First-principles data

Al(CH3CH(CH2)CH3)2Br adsorbed on Al/Sc-terminated Al3Sc(111) by rev-vdW-DF2 -> zero-point energy change on adsorption -0.03 eV, net Bader charge on the adsorbate -0.52 e, work function change on adsorption (one adsorbate per 2.03 nm²) -0.11 eV, highest harmonic wavenumber of the adsorbate 3005 cm-1